Ta₂Ca₃Na₂O₉ (R32) / r2SCAN meta-GGA (remark: signs depend on the cell's orientation) / electrons' part of the Pockels coefficient (r11) -0.80 pm/V / electrons' part of the Pockels coefficient (r41) 0.00 pm/V
BaAl2Sb2O7 (R32) / r2SCAN meta-GGA (remark: signs depend on the cell's orientation) / electrons' part of the Pockels coefficient (r11) 0.83 pm/V / electrons' part of the Pockels coefficient (r41) 0.00 pm/V
verneite (Al₂Ca₃Na₂F₁₄) / r2SCAN meta-GGA (remark: signs depend on the cell's orientation) / electrons' part of the Pockels coefficient (r41) -0.04 pm/V
AgTlTeO₃ (Iba2) / r2SCAN and r2SCAN+rVV10 (remark: signs depend on the cell's orientation) / electrons' part of the Pockels coefficient (r13) -1.13 pm/V / electrons' part of the Pockels coefficient (r23) -0.28 pm/V / electrons' part of the Pockels coefficient (r42) -0.27 pm/V / electrons' part of the Pockels coefficient (r51) -1.08 pm/V / electrons' part of the Pockels coefficient (r33) 0.57 pm/V
InZnPS (R3m) / r2SCAN meta-GGA (remark: signs depend on the cell's orientation) / electrons' part of the Pockels coefficient (r33) -3.67 pm/V / electrons' part of the Pockels coefficient (r22) 1.37 pm/V / electrons' part of the Pockels coefficient (r51) 0.67 pm/V / electrons' part of the Pockels coefficient (r13) 0.65 pm/V
Hf₄CaSr₃O₁₂ (Pm) / r2SCAN meta-GGA (remark: signs depend on the cell's orientation) / electrons' part of the Pockels coefficient (r11) -0.12 pm/V / electrons' part of the Pockels coefficient (r62) 0.06 pm/V / electrons' part of the Pockels coefficient (r42) -0.04 pm/V / electrons' part of the Pockels coefficient (r31) 0.04 pm/V / electrons' part of the Pockels coefficient (r53) 0.04 pm/V / electrons' part of the Pockels coefficient (r13) 0.00 pm/V
tetragonal spinel LiZnNbO4 (P4322) / r2SCAN meta-GGA (remark: signs depend on the cell's orientation) / electrons' part of the Pockels coefficient (r41) 0.00 pm/V
SnZnMgF₆ (P312) / r2SCAN meta-GGA (remark: signs depend on the cell's orientation) / electrons' part of the Pockels coefficient (r22) -0.05 pm/V / electrons' part of the Pockels coefficient (r41) 0.00 pm/V
Ca₈N₄S (F4̄3m) / r2SCAN meta-GGA (remark: signs depend on the cell's orientation) / electrons' part of the Pockels coefficient (r41) 1.66 pm/V
CdMgSe₂ (P3m1) / r2SCAN and r2SCAN+rVV10 (remark: signs depend on the cell's orientation) / electrons' part of the Pockels coefficient (r22) 1.11 pm/V / electrons' part of the Pockels coefficient (r33) 1.61 pm/V / electrons' part of the Pockels coefficient (r13) -0.63 pm/V / electrons' part of the Pockels coefficient (r51) -0.63 pm/V
AlAgGeSe₄ (I4̄) / r2SCAN and r2SCAN+rVV10 (remark: signs depend on the cell's orientation) / electrons' part of the Pockels coefficient (r41) -3.25 pm/V / electrons' part of the Pockels coefficient (r63) -3.20 pm/V / electrons' part of the Pockels coefficient (r51) 0.11 pm/V / electrons' part of the Pockels coefficient (r13) 0.11 pm/V
PtSi3As2 (P1) / r2SCAN meta-GGA (remark: signs depend on the cell's orientation) / electrons' part of the Pockels coefficient (r12) 1.60 pm/V / electrons' part of the Pockels coefficient (r61) 1.40 pm/V / electrons' part of the Pockels coefficient (r21) 0.96 pm/V / electrons' part of the Pockels coefficient (r62) 1.00 pm/V / electrons' part of the Pockels coefficient (r52) -0.83 pm/V / electrons' part of the Pockels coefficient (r41) -0.74 pm/V
Na₂S₄O₆·2H₂O (C2) / r2SCAN meta-GGA (remark: signs depend on the cell's orientation) / electrons' part of the Pockels coefficient (r43) 0.18 pm/V / electrons' part of the Pockels coefficient (r63) 0.18 pm/V / electrons' part of the Pockels coefficient (r41) 0.19 pm/V / electrons' part of the Pockels coefficient (r12) 0.08 pm/V / electrons' part of the Pockels coefficient (r32) 0.18 pm/V / electrons' part of the Pockels coefficient (r61) 0.07 pm/V
ScCu₂LaO₂Se₂ (P4mm) / r2SCAN meta-GGA (remark: signs depend on the cell's orientation) / electrons' part of the Pockels coefficient (r51) 1.78 pm/V / electrons' part of the Pockels coefficient (r13) 1.53 pm/V / electrons' part of the Pockels coefficient (r33) 0.33 pm/V
orthorhombic Mo₂ZrO₈ / r2SCAN meta-GGA (remark: signs depend on the cell's orientation) / electrons' part of the Pockels coefficient (r23) 0.04 pm/V / electrons' part of the Pockels coefficient (r33) 0.88 pm/V / electrons' part of the Pockels coefficient (r42) 0.04 pm/V / electrons' part of the Pockels coefficient (r13) 0.15 pm/V / electrons' part of the Pockels coefficient (r51) 0.15 pm/V
AlSrON (Pca2₁) / r2SCAN meta-GGA (remark: signs depend on the cell's orientation) / electrons' part of the Pockels coefficient (r33) -0.99 pm/V / electrons' part of the Pockels coefficient (r42) 0.36 pm/V / electrons' part of the Pockels coefficient (r23) 0.35 pm/V / electrons' part of the Pockels coefficient (r51) 0.23 pm/V / electrons' part of the Pockels coefficient (r13) 0.23 pm/V